First-principles data

trigonal Ba$_{2}$V$_{2}$F$_{11}$ in P3$_{2}$
functional: r2SCAN+U
depth of the other spin channel's band edge below the valence band maximum: 2.21 eV
conduction band edge splitting ΔE$_{c}$ between spin channels: 0.90 eV

cubic FeCuAl$_{2}$ in Fm$\bar{3}$m
functional: DFT-r2SCAN
unscreened Drude ħω_p: 4.85 eV
first (lowest) plasmon energy: 17.84 eV
localized surface plasmon resonance quality factor −ε$_{1}$/ε$_{2}$ at 633 nm: 0.18
solar absorptance α$_{s}$ (opaque): 41 %
T$_{vis}$ of a 10 nm film: 23 %
average imaginary part of the interband relative permittivity (800–2500 nm): 29